Calculated properties

compound & system & method & shortest bond from adsorbate Al to surface O [Å] & largest change in Al-Cl bond length on adsorption [Å] \\
\hline
AlCl3 adsorbed on an α-cristobalite SiO2(101) slab carrying 4.9 Si-H per nm² & molecular adsorption, coverage 0.61 nm⁻² & r2SCAN+rVV10 & 1.98 & 0.044 \\